Calculated properties

Task: estimate the r2SCAN+rVV10//rev-vdW-DF2 result for CrB-type ScSi in Cmcm (remark: not checked against measurements; counts from a magnetic state of an element, which rev-vdW-DF2 finds nonmagnetic).
Answer: Gibbs energy of formation, harmonic approximation, 200 °C -0.882 eV atom⁻¹, Gibbs energy of formation, harmonic approximation, 300 °C -0.879 eV atom⁻¹ and Gibbs energy of formation, harmonic approximation, 400 °C -0.875 eV atom⁻¹

Task: estimate the r2SCAN ΔSCF on r2SCAN+rVV10 geometries result for a C atom (in C6H18N3Si; bonded to 3 H and N; one of 6 alike) of reacted SiH(NMe2)3 (split into C6H18N3Si (on Co and Si) and H (on Co)) on clean Si-Co-Si trilayer-terminated CoSi₂(111) (coverage 0.91 per nm²) (remark: not checked against measurements; other products may be lower).
Answer: chemical shift ΔE_b of the C 1s core level, vacuum-referenced by adding the adsorbate-free surface's work function, relative to C bound to 3 H and N in an isolated HSi(NMe2)3 molecule 0.11 eV, initial-state part of the C 1s shift (relative to C bonded to 3 H and N in gaseous SiH(NMe2)3, after adding the adsorbate-free surface's work function) 2.26 eV and final-state (screening) part of the C 1s shift (relative to C bonded to 3 H and N in gaseous SiH(NMe2)3, after adding the adsorbate-free surface's work function) -2.15 eV